First-principles data

Calculations on Al7P4As3 (space group R3) with PET-MAD-S 1.6 (machine-learned potential) yield a polycrystalline shear modulus in the Voigt-Reuss-Hill approximation of 43.97 GPa, an E_Hill of 110.0 GPa, an elastic tensor component C11 of 140.6 GPa, an elastic tensor component C12 of 44.58 GPa, an elastic tensor component C13 of 35.27 GPa and an elastic tensor component C33 of 150.9 GPa.